Simulation summary

When an ordered monolayer of the carboxylic acid C19H38O2 (R-COOH → RCOO* + H*, R = octadecyl, H* on a surface anion) on unpassivated (110) face of rutile-structured SnO2 (2.33 molecules/nm², 1 per cell) is calculated with rev-vdW-DF2 (remark: this kind of calculation missed its lab check; sensitive to the slab's thickness; such changes were mostly too negative), the change in work function on coating (the step in the vacuum level, with no band bending) is -1.92 eV.
We ran rev-vdW-DF2 on an ordered monolayer of the phosphonic acid C12H27O3P (R-PO(OH)2 → RPO3H* + ½ H2, R = dodecyl) on bare Al(111) substrate (3.63 molecules/nm², 1 per cell) (remark: this kind of calculation missed its lab check; such changes were mostly too negative; a thicker slab binds a little more weakly) and found that its change in work function on coating is -1.70 eV.
When an ordered monolayer of the sulfonic acid C6H6O3S (R-SO3H → RSO3* + ½ H2, R = phenyl) on bare Ag(111) substrate (3.47 molecules/nm², 1 per cell) is calculated with r2SCAN+rVV10 on rev-vdW-DF2 geometries (remark: this kind of calculation missed its lab check; such changes were mostly too negative), the change in work function on coating is -1.10 eV.
We ran BEEF-vdW on rev-vdW-DF2 geometries on an ordered monolayer of the aminosilane C10H17NSi (O-H* + R-SiMe2(NMe2) → O-SiMe2R* + HNMe2, R = phenyl) on hydroxylated monoclinic-phase HfO2 (001), bridging OH density 7.6 per nm² (2.53 molecules/nm², 2 per cell) (remark: this kind of calculation missed its lab check; such changes were mostly too negative) and found that its change in work function on coating (the step in the vacuum level, with no band bending) is -0.44 eV.
When an ordered monolayer of the alcohol C18H38O (R-OH → RO* + ½ H2, R = octadecyl) on bare RuAl(110) (3.19 molecules per nm², 2 per cell) is calculated with r2SCAN+rVV10 on rev-vdW-DF2 geometries (remark: this kind of calculation missed its lab check; r2SCAN+rVV10's magnetism here may be an artefact; such changes were mostly too negative), the change in work function on coating is -1.61 eV.
We ran optB88-vdW on rev-vdW-DF2 geometries on an ordered monolayer of the phosphonic acid C11H25O3P (R-PO(OH)2 → RPO3H* + ½ H2, R = undecyl) on bare Au(111) substrate (3.43 molecules/nm², 1 per cell) (remark: this kind of calculation missed its lab check; such changes were mostly too negative; noisy by about 0.05 eV; without the herringbone reconstruction) and found that its change in work function on coating is -0.72 eV.
We ran rev-vdW-DF2 on an ordered monolayer of the phosphonic acid C4H11O3P (R-PO(OH)2 → RPO3H* + H*, R = butyl, H* on a surface anion) on bare tetragonal SrTiO3(001), SrO-ended (4.95 molecules/nm², 3 per cell) (remark: this kind of calculation missed its lab check; such changes were mostly too negative) and found that its change in work function on coating (the step in the vacuum level, with no band bending) is 1.96 eV.
We ran r2SCAN+rVV10 on rev-vdW-DF2 geometries on an ordered monolayer of the carboxylic acid C12H25NO2 (R-COOH → RCOO* + ½ H2, R = 11-aminoundecyl) on bare Ni(111) substrate (5.5 molecules/nm², 2 per cell) (remark: this kind of calculation missed its lab check; such changes were mostly too negative) and found that its change in work function on coating is -2.17 eV.
When an ordered monolayer of the carboxylic acid C5H10O2 (R-COOH → RCOO* + ½ H2, R = butyl) on clean β-Mo2N(001) slab (5.54 molecules/nm², 1 per cell) is calculated with r2SCAN+rVV10 on rev-vdW-DF2 geometries (remark: this kind of calculation missed its lab check; r2SCAN+rVV10's magnetism here may be an artefact; such changes were mostly too negative), the change in work function on coating is -0.91 eV.
When an ordered monolayer of the alkene C6H12 (Ge-H* + R-CH=CH2 → Ge-CH2CH2R*, R = butyl) on Ge(111) surface whose outermost atoms are each bonded to one terminal H (4.81 molecules/nm², 2 per cell) is calculated with rev-vdW-DF2 (remark: this kind of calculation missed its lab check; such changes were mostly too negative), the change in work function on coating (the step in the vacuum level, with no band bending) is -0.87 eV.
When an ordered monolayer of the phosphonic acid C7H9O3P (R-PO(OH)2 → RPO3H* + ½ H2, R = benzyl) on bare Ir(111) substrate (4.49 molecules/nm², 2 per cell) is calculated with r2SCAN+rVV10 on rev-vdW-DF2 geometries (remark: this kind of calculation missed its lab check; such changes were mostly too negative), the change in work function on coating is -2.16 eV.
We ran optB88-vdW on rev-vdW-DF2 geometries on an ordered monolayer of the carboxylic acid C13H26O2 (R-COOH → RCOO* + ½ H2, R = dodecyl) on bare Pt(111) substrate (4.28 molecules/nm², 2 per cell) (remark: this kind of calculation missed its lab check; such changes were mostly too negative; noisy by about 0.05 eV) and found that its change in work function on coating is -2.03 eV.